orthorhombic Ba2Pt3 (space group Cmce), (110) slab, 7.3 Å thick film; AM05; work function: 2.14 eV
Ca5Ga (space group P4/mmm), (101) surface, 10.9 Å film; SCAN+rVV10; work function: 2.87 eV